DFT results

Within WC, ScLu2S4 (Cm) (remark: doubtful: it includes the strain energy of another functional's geometry) is found to have a mixing enthalpy with respect to C2/m Sc3S4 and C2/m Lu3S4 of 2.306 meV/atom.